a-InGaZnO₄, O atom (bonded to 1 Ga and 3 Zn at 1.84 to 2.05 Å), melt-quench model no. 8, without defects by r²SCAN with semicore states (remark: such values missed their lab check; a learned potential made the glass) => quadrupole coupling C_Q of ¹⁷O -2.45 MHz
non-crystalline In–Ga–Zn oxide with [In]:[Ga]:[Zn] = 2:1:1, O atom (bonded to 1 In, 1 Ga and 1 Zn at 1.84 to 2.09 Å), melt-quench model no. 3, without defects by r²SCAN (remark: such values missed their lab check; a learned potential made the glass) => quadrupole coupling C_Q of ¹⁷O 5.70 MHz, field-gradient asymmetry η 0.24
amorphous In-Ga-Zn oxide (In:Ga:Zn = 4:2:3), O atom (bonded to 1 In, 1 Ga and 1 Zn; 2.55 Å from the defect) at an O vacancy (charge +2; the missing O was bonded to 1 In, 1 Ga and 1 Zn; nearest metals Zn at 2.0 Å, Ga at 2.5 Å, In at 2.5 Å, Zn at 3.2 Å and Ga at 3.6 Å) by r²SCAN (remark: such values missed their lab check; a learned potential made the glass) => quadrupole coupling C_Q of ¹⁷O 5.40 MHz, field-gradient asymmetry η 0.41
non-crystalline In–Ga–Zn oxide with [In]:[Ga]:[Zn] = 4:1:1, O atom (of a hydroxyl; neighbours In at 2.24 Å (which has 6 O), In at 2.25 Å (6 O), In at 2.46 Å (5 O); H at 0.972 Å; 0.97 Å from the defect) at an O vacancy holding two H (charge +2; as one H on metal and a hydroxyl; the missing O was bonded to 4 In; nearest metals In at 2.1 Å, In at 2.2 Å, In at 2.3 Å, In at 2.7 Å and In at 3.6 Å) by HSE06 on r²SCAN geometries (remark: such values missed their lab check; a learned potential made the glass; includes a lasting rearrangement of the glass) => quadrupole coupling C_Q of ¹⁷O -6.11 MHz, field-gradient asymmetry η 0.46
non-crystalline In–Ga–Zn oxide with [In]:[Ga]:[Zn] = 1:4:1, O atom (bonded to 1 In and 2 Ga; to 1 In and 3 Ga without the defect; 3.29 Å from the defect) at interstitial H (charge +1; as a hydroxyl; nearest metals Ga at 2.4 Å, Ga at 2.5 Å, Ga at 2.6 Å, Ga at 2.6 Å and In at 2.7 Å) by r²SCAN (remark: such values missed their lab check; a learned potential made the glass) => quadrupole coupling C_Q of ¹⁷O 2.28 MHz, field-gradient asymmetry η 0.29
non-crystalline In–Ga–Zn oxide with [In]:[Ga]:[Zn] = 1:3:6, O atom (bonded to 1 Ga and 3 Zn at 1.89 to 2.13 Å), melt-quench model no. 2, without defects by r²SCAN (remark: such values missed their lab check; a learned potential made the glass) => quadrupole coupling C_Q of ¹⁷O 2.20 MHz, field-gradient asymmetry η 0.40
amorphous In-Ga oxide (In:Ga = 2:1), O atom (bonded to 3 In and 1 Ga at 1.94 to 2.34 Å), defect-free, quenched sample 1 by HSE06 on r²SCAN geometries (remark: such values missed their lab check; a learned potential made the glass) => quadrupole coupling C_Q of ¹⁷O 2.66 MHz
non-crystalline In–Ga–Zn oxide with [In]:[Ga]:[Zn] = 2:1:2, O atom (bonded to 2 In and 1 Zn; 3.93 Å from the defect) at an O vacancy (charge 0; the missing O was bonded to 2 In and 2 Zn; nearest metals In at 2.0 Å, In at 2.2 Å, Zn at 2.6 Å, Zn at 3.1 Å and In at 3.7 Å) by LAK on r²SCAN geometries (remark: such values missed their lab check; a learned potential made the glass; it may ionize in a larger cell; the sign means little, as η is near 1) => quadrupole coupling C_Q of ¹⁷O -2.89 MHz
amorphous In-Zn-O with In:Zn = 1:3, O atom (bonded to 3 Zn; to 4 Zn without the defect; 1.62 Å from the defect) at an O vacancy holding two H (charge +2; as one H on metal and a hydroxyl; the missing O was bonded to 1 In and 3 Zn; nearest metals Zn at 1.9 Å, Zn at 1.9 Å, In at 2.4 Å, Zn at 2.5 Å and Zn at 3.0 Å) by HSE06 on r²SCAN geometries (remark: such values missed their lab check; a learned potential made the glass; the sign means little, as η is near 1) => quadrupole coupling C_Q of ¹⁷O -3.52 MHz
amorphous Ga-Zn-O with Ga:Zn = 2:1, O atom (bonded to 2 Ga and 1 Zn; 2.59 Å from the defect) at interstitial H (charge -1; as H on metal; nearest metals Ga at 1.6 Å, Ga at 1.9 Å, Ga at 2.6 Å, Zn at 2.7 Å and Zn at 3.2 Å) by LAK on r²SCAN geometries (remark: such values missed their lab check; a learned potential made the glass; usually not the lowest form at this charge) => quadrupole coupling C_Q of ¹⁷O 5.05 MHz
amorphous In2O3, O atom (bonded to 4 In; 2.69 Å from the defect) at an O vacancy (charge +2; the missing O was bonded to 4 In; nearest metals In at 2.2 Å, In at 2.4 Å, In at 2.4 Å, In at 2.7 Å and In at 4.0 Å) by HSE06 on r²SCAN geometries (remark: such values missed their lab check; a learned potential made the glass) => quadrupole coupling C_Q of ¹⁷O 3.69 MHz
amorphous Ga-Zn oxide (Ga:Zn = 1:1), O atom (bonded to 2 Ga and 1 Zn; 2.88 Å from the defect) at an O vacancy holding one H (charge -1; as H on metal; the missing O was bonded to 2 Ga and 2 Zn; nearest metals Ga at 1.5 Å, Ga at 1.6 Å, Zn at 1.9 Å, Zn at 2.4 Å and Zn at 2.9 Å) by HSE06 on r²SCAN geometries (remark: such values missed their lab check; a learned potential made the glass; metals trap two of the electrons, and in HSE06 such forms are almost never as stable as charge +1) => quadrupole coupling C_Q of ¹⁷O 5.73 MHz
amorphous In-Zn-O with In:Zn = 2:1, O atom (bonded to 2 In and 1 Zn at 1.88 to 2.20 Å), melt-quench model no. 1, without defects by LAK on r²SCAN geometries (remark: such values missed their lab check; a learned potential made the glass) => quadrupole coupling C_Q of ¹⁷O 4.58 MHz
non-crystalline In–Ga–Zn oxide with [In]:[Ga]:[Zn] = 3:2:1, O atom (bonded to 2 In and 1 Zn; 2.72 Å from the defect) at an O vacancy (charge +2; the missing O was bonded to 3 In and 1 Ga; nearest metals Ga at 2.1 Å, In at 2.3 Å, In at 2.4 Å, In at 2.8 Å and Zn at 2.9 Å) by LAK on r²SCAN geometries (remark: such values missed their lab check; a learned potential made the glass; includes a lasting rearrangement of the glass) => quadrupole coupling C_Q of ¹⁷O 5.03 MHz
amorphous In-Ga-O with In:Ga = 1:1, O atom (bonded to 2 In and 1 Ga; to 3 In and 1 Ga without the defect; 2.19 Å from the defect) at an O vacancy (charge +2; the missing O was bonded to 2 In and 1 Ga; nearest metals In at 2.2 Å, In at 2.2 Å, Ga at 2.3 Å, Ga at 3.5 Å and Ga at 3.5 Å) by HSE06 on r²SCAN geometries (remark: such values missed their lab check; a learned potential made the glass) => quadrupole coupling C_Q of ¹⁷O 5.59 MHz
non-crystalline In–Ga–Zn oxide with [In]:[Ga]:[Zn] = 5:1:3, O atom (bonded to 2 In and 1 Ga; 3.27 Å from the defect) at an O vacancy (charge 0; the missing O was bonded to 3 In and 1 Zn; nearest metals In at 1.7 Å, In at 1.8 Å, In at 2.7 Å, Zn at 2.7 Å and In at 3.6 Å) by r²SCAN (remark: such values missed their lab check; a learned potential made the glass) => quadrupole coupling C_Q of ¹⁷O 3.54 MHz, field-gradient asymmetry η 0.44